First-principles data

SiO2(101) (α-cristobalite, 4.9 single silanols/nm²), band of the O-H stretch of hydrogen-bonded OH bonded to Hf and Si (one mode per cell) at the reacting site after the step O-Hf(C5H5)(OH)2* + H2O → O-Hf(OH)3* + CpH (earlier: HfCp(NMe2)3 binds at O-H and loses NMe2 as HNMe2, then H2O replaces the grafted group's NMe2 with OH, releasing HNMe2 (twice)), A_cell = 1.6 nm² by rev-vdW-DF2 (remark: such values missed their lab check in r2SCAN+rVV10; the product may have lower forms) → harmonic wavenumber 3295 cm-1